a-InGaZnO4 obtained at a quenching rate of 3 K ps⁻¹, O atom (bonded to 1 Ga and 2 Zn; 3.08 Å from the defect) at an O vacancy (charge 0; the missing O was bonded to 1 In, 1 Ga and 2 Zn; nearest metals Ga at 1.5 Å, Zn at 1.5 Å, In at 2.2 Å, Zn at 2.5 Å and Zn at 3.6 Å) | LAK on r2SCAN geometries (remark: such values missed their lab check; a learned potential made the glass) | ¹⁷O quadrupole coupling C_Q (eQV_zz/h): 3.84 MHz